DFT results

Formula  Space group  Case  Theory  Result
La3Pd  Pnma  (100) surface, 7.2 Å film  HSE06 hybrid DFT  work function 2.82 eV
YSc$_3$GaN$_5$  Imm2, no. 44  -  HSE06 hybrid DFT  calculated band-gap energy 1.50 eV
LaFe$_2$Si  R$\bar{3}$m, no. 166  (11$\bar{2}$0) slab, 4.0 Å film  r2SCAN meta-GGA  DOS within ~0.2 eV of E$_F$ 0.709 states/eV per atom; spin polarization around the Fermi energy -42.75 %; maximum atom-resolved spin moment 2.728 μB
Cs$_6$Sn$_2$Bi$_5$Sb  P1, no. 1  -  r2SCAN meta-GGA  atomic volume 47.9 Å³ per atom